Computed values

Ca5Cu6O12 [P2/c]
functional: r2SCAN+U, by a search for non-collinear orders
net moment μ$_{net}$ with unconstrained spin directions: 0.00 μB per formula unit

silver gold silicide (Ag$_5$Au$_3$Si$_2$) [Pmma]
functional: r²SCAN
D$_{calc}$: 10.96 g/cc
cohesive energy (E$_{coh}$): 3.43 eV per atom

technetium zinc silicide (Tc$_2$ZnSi$_3$) [P4/nmm]
functional: r²SCAN
volume per atom: 13.2 Å³ per atom

molybdenum iron beryllium boride (Mo$_6$Fe$_5$BeB$_6$) [Pmn2$_1$]
functional: r²SCAN
modulus of elasticity in shear: 168 GPa
tensile modulus: 416 GPa

lithium silver oxide (Li$_4$AgO$_3$) [Pmmm]
functional: r²SCAN
D$_{calc}$: 3.88 g/cc
energy above the convex hull of competing phases: 71 meV/atom
cohesive energy (E$_{coh}$): 3.71 eV per atom

Bi$_2$S$_5$Si [P-1]
functional: r2SCAN+rVV10
ΔH$_f$: -0.49 eV per atom

Al2RhO5 [Pnnm]
functional: r²SCAN
remark: the magnetic order is undecided
net magnetic moment μ: 0.12 μB per atom

Ag$_2$CsF$_2$N$_2$O$_6$Rb [P-6m2]
functional: HSE
calculated E$_g$ (direct): 3.67 eV